First-principles data

With optB88-vdW//rev-vdW-DF2, we obtain for the dissociation of adsorbed CH₂CHCHCCH₂ into adsorbed CH₂CCHCCH₂ and H on Mo(111) (remark: not checked against measurements) a reaction energy (each species adsorbed separately) of -0.18 eV.